[GFN1-xTB (tight binding)] InGa₃N₃As (P3m1): wavenumber of the lowest-lying optical phonon at the Brillouin zone centre (negative if imaginary) = 43.68 1/cm
[SevenNet-l3i5 (machine-learned potential)] Sr2ScNbO6 (I4/m): wavenumber of the lowest-lying optical phonon at the Brillouin zone centre (negative if imaginary) = -67.39 1/cm
[MACE-MPA-0 (machine-learned potential)] CrNbO₂S₂ (Cmmm): wavenumber of the lowest-lying optical phonon at the Brillouin zone centre (negative if imaginary) = -101.8 1/cm
[PBE] α-tungsten disilicide, -2.4% biaxial strain in the (001) plane: wavenumber of the lowest-lying optical phonon at the Brillouin zone centre (negative if imaginary) = 285.1 1/cm
[PBEsol] MgZn₂Te₃ (P3m1): wavenumber of the lowest-lying optical phonon at the Brillouin zone centre (negative if imaginary) = 23.43 1/cm
[PBEsol] In₂GaAsSb₂ (Imm2), +3.6% biaxial strain in the (010) plane, other dimensions held: wavenumber of the lowest-lying optical phonon at the Brillouin zone centre (negative if imaginary) = 43.82 1/cm
[PBEsol] CaTi₂GeO₆ (Fm3̄m): wavenumber of the lowest-lying optical phonon at the Brillouin zone centre (negative if imaginary) = -231.0 1/cm
[PBEsol] hcp nickel, +1.6% uniaxial strain along [1-100]: wavenumber of the lowest-lying optical phonon at the Brillouin zone centre (negative if imaginary) = 142.2 1/cm
[PET-MAD-S 1.6 (machine-learned potential)] InBeN (Cmce): wavenumber of the lowest-lying optical phonon at the Brillouin zone centre (negative if imaginary) = 44.11 1/cm
[GFN1-xTB (tight binding)] hcp silver: wavenumber of the lowest-lying optical phonon at the Brillouin zone centre (negative if imaginary) = 65.69 1/cm
[PBEsol] CdHgSSe (P3m1): wavenumber of the lowest-lying optical phonon at the Brillouin zone centre (negative if imaginary) = 27.24 1/cm
[PET-OMAD-S (machine-learned potential)] Hf5Nb (Pmm2): wavenumber of the lowest-lying optical phonon at the Brillouin zone centre (negative if imaginary) = -87.17 1/cm
[PBEsol] platinum diselenide, two-dimensional crystal: wavenumber of the lowest-lying optical phonon at the Brillouin zone centre (negative if imaginary) = 167.4 1/cm
[SevenNet-0+D3(BJ) (machine-learned potential)] lead(II) oxide, two-dimensional crystal: wavenumber of the lowest-lying optical phonon at the Brillouin zone centre (negative if imaginary) = 40.27 1/cm
[PBEsol] CsY₂CuS₄ (Cmcm): wavenumber of the lowest-lying optical phonon at the Brillouin zone centre (negative if imaginary) = 52.34 1/cm
[PBEsol] Na2TaSbO6 (Fm-3m), at 12 GPa: wavenumber of the lowest-lying optical phonon at the Brillouin zone centre (negative if imaginary) = -187.0 1/cm
[GFN1-xTB (tight binding)] Si₃C (R3m), -3% uniaxial strain along [0001], other dimensions held (remark: doubtful: it relaxed to a cell whose proportions differ from the given one's by over 8%): wavenumber of the lowest-lying optical phonon at the Brillouin zone centre (negative if imaginary) = 118.9 1/cm
[MACE-MPA-0 (machine-learned potential)] Hf₃NbO₈ (Pmm2): wavenumber of the lowest-lying optical phonon at the Brillouin zone centre (negative if imaginary) = 58.22 1/cm
[MACE-MPA-0 (machine-learned potential)] Na₂SbNbO₆ (P4/mmm): wavenumber of the lowest-lying optical phonon at the Brillouin zone centre (negative if imaginary) = -108.8 1/cm
[SevenNet-l3i5 (machine-learned potential)] Cu₂GaAlO₄ (P3̄m1): wavenumber of the lowest-lying optical phonon at the Brillouin zone centre (negative if imaginary) = 61.03 1/cm
[r2SCAN] cubic aluminum phosphide, -0.8% uniaxial strain along [110]: wavenumber of the lowest-lying optical phonon at the Brillouin zone centre (negative if imaginary) = 439.7 1/cm, average high-frequency dielectric constant = 7.322, directionally averaged long-wavelength refractive index = 2.706 [experiment: unstrained AlP (F-43m): electronic permittivity 7.54; unstrained AlP (zincblende, F-43m): refractive index 3 (298 K)]
[PBE] TiRuO₄ (P4̄2₁m), +1% uniaxial strain along [001], other dimensions held: wavenumber of the lowest-lying optical phonon at the Brillouin zone centre (negative if imaginary) = 72.57 1/cm
[PBEsol] gallium antimonide (Pa3̄): wavenumber of the lowest-lying optical phonon at the Brillouin zone centre (negative if imaginary) = 43.45 1/cm
[GFN1-xTB (tight binding)] CuPt-ordered Ga₂PAs (R3m): wavenumber of the lowest-lying optical phonon at the Brillouin zone centre (negative if imaginary) = 58.87 1/cm
[PBEsol] MoPt (P-6m2): wavenumber of the lowest-lying optical phonon at the Brillouin zone centre (negative if imaginary) = 151.2 1/cm
[r2SCAN] LiBiSe2 (P4mm): wavenumber of the lowest-lying optical phonon at the Brillouin zone centre (negative if imaginary) = 45.00 1/cm
[PET-OMAD-S (machine-learned potential)] In₄AlBAs₆ (P3m1): wavenumber of the lowest-lying optical phonon at the Brillouin zone centre (negative if imaginary) = 28.18 1/cm
[PET-MAD-S 1.6 (machine-learned potential)] InGaPSb (P3m1): wavenumber of the lowest-lying optical phonon at the Brillouin zone centre (negative if imaginary) = 45.41 1/cm
[PET-OMat-S (machine-learned potential)] CoNiAl (Cm): wavenumber of the lowest-lying optical phonon at the Brillouin zone centre (negative if imaginary) = 86.48 1/cm
[MACE-MPA-0 (machine-learned potential)] BaCaRuO₄ (I4mm): wavenumber of the lowest-lying optical phonon at the Brillouin zone centre (negative if imaginary) = -74.39 1/cm
[MACE-MPA-0 (machine-learned potential)] PdNi₃Si₈ (Cmmm): wavenumber of the lowest-lying optical phonon at the Brillouin zone centre (negative if imaginary) = 32.16 1/cm
[PET-OMat-S (machine-learned potential)] SnWO5 (I4mm): wavenumber of the lowest-lying optical phonon at the Brillouin zone centre (negative if imaginary) = -148.2 1/cm